Simulation summary

hexagonal Gd₂O₃ in P3̄m1, trigonal, +0.5% biaxial strain in the (0001) plane by PBEsol => largest on-site spin moment 6.778 Bohr magnetons, strain energy Es 0.507 meV atom⁻¹, average in-plane normal stress (+ tensile, − compressive) 1.336 GPa
K₆MnTe₄ in P6₃mc, hexagonal, spins ferromagnetic by PBE => largest on-site spin moment 4.057 Bohr magnetons
MnPtCo6 in P4/mmm, +1.12% shear strain between [001] and [100] by PBEsol (remark: not the ground state) => largest on-site spin moment 2.363 Bohr magnetons, shear stress τ 1.603 GPa
Bi₂FeAlO₆ in R3, rhombohedral, +1% uniaxial strain along [0001] by SCAN => largest on-site spin moment 4.066 Bohr magnetons